Simulation summary

According to LAK on r2SCAN geometries, an In atom (bonded to 5 O at 2.10 to 2.37 Å) in amorphous oxide of In and Zn in the atomic ratio 5:1 (undefected host, quenched structure no. 6) (remark: such values missed their lab check, which had only other elements; a learned potential made the glass) has a ¹¹⁵In nuclear quadrupole coupling constant (C_Q) of 279 MHz.
At the HSE06 on r2SCAN geometries level, an In atom (bonded to 6 O; to 5 O without the defect; 2.73 Å from the defect) at an O vacancy holding two H (charge +2; as one H on metal and a hydroxyl; the missing O was bonded to 2 In and 2 Ga; nearest metals Ga at 1.9 Å, In at 2.2 Å, In at 2.3 Å, Ga at 3.3 Å and Ga at 3.5 Å) in amorphous oxide of In and Ga in the atomic ratio 2:1 (remark: such values missed their lab check, which had only other elements; a learned potential made the glass; the sign means little, as η is near 1) shows a ¹¹⁵In nuclear quadrupole coupling constant (C_Q) of -185 MHz.
At the r²SCAN level, an In atom (bonded to 6 O; 3.90 Å from the defect) at an O vacancy holding one H (charge +1; as H on metal; the missing O was bonded to 2 In and 1 Ga; nearest metals Ga at 1.7 Å, In at 2.2 Å, In at 2.3 Å, In at 3.6 Å and In at 3.7 Å) in amorphous oxide of In and Ga in the atomic ratio 1:1 (remark: such values missed their lab check, which had only other elements; a learned potential made the glass) shows a ¹¹⁵In nuclear quadrupole coupling constant (C_Q) of -199 MHz and a ηQ of 0.53.
According to HSE06 on r2SCAN geometries, an In atom (bonded to 5 O; 2.45 Å from the defect) at an O vacancy (charge +2; the missing O was bonded to 3 In and 1 Ga; nearest metals Ga at 2.0 Å, In at 2.3 Å, In at 2.4 Å, In at 2.9 Å and In at 3.5 Å) in amorphous phase of In-Ga-Zn-O with 10:1:1 cation stoichiometry (remark: such values missed their lab check, which had only other elements; a learned potential made the glass; includes a lasting rearrangement of the glass; the sign means little, as η is near 1) has a ¹¹⁵In nuclear quadrupole coupling constant (C_Q) of -199 MHz.
According to LAK on r2SCAN geometries, an In atom (bonded to 5 O; to 6 O without the defect; 2.77 Å from the defect) at an O vacancy holding two H (charge 0; as two H on metals; the missing O was bonded to 2 In, 1 Ga and 1 Zn; nearest metals Zn at 1.7 Å, Ga at 2.0 Å, In at 2.8 Å, In at 2.8 Å and In at 3.2 Å) in amorphous phase of In-Ga-Zn-O with 3:2:1 cation stoichiometry (remark: such values missed their lab check, which had only other elements; a learned potential made the glass; includes a lasting rearrangement of the glass; the sign means little, as η is near 1) has a ¹¹⁵In nuclear quadrupole coupling constant (C_Q) of 200 MHz.
According to LAK on r2SCAN geometries, an In atom (bonded to 6 O at 2.05 to 2.34 Å) in amorphous oxide of In and Ga in the atomic ratio 3:1 (undefected host, quenched structure no. 6) (remark: such values missed their lab check, which had only other elements; a learned potential made the glass) has a ¹¹⁵In nuclear quadrupole coupling constant (C_Q) of -253 MHz.
According to HSE06 on r2SCAN geometries, an In atom (bonded to 5 O; to 6 O without the defect; 2.04 Å from the defect) at an O vacancy (charge +2; the missing O was bonded to 3 In; nearest metals In at 2.0 Å, In at 2.0 Å, In at 2.2 Å, In at 3.4 Å and In at 3.4 Å) in amorphous oxide of In and Zn in the atomic ratio 2:1 (remark: such values missed their lab check, which had only other elements; a learned potential made the glass) has a ¹¹⁵In nuclear quadrupole coupling constant (C_Q) of -123 MHz.
At the LAK on r2SCAN geometries level, an In atom (bonded to 6 O at 2.03 to 2.26 Å) in amorphous phase of In-Ga-Zn-O with 2:3:1 cation stoichiometry (undefected host, quenched structure no. 5) (remark: such values missed their lab check, which had only other elements; a learned potential made the glass) shows a ¹¹⁵In nuclear quadrupole coupling constant (C_Q) of -219 MHz.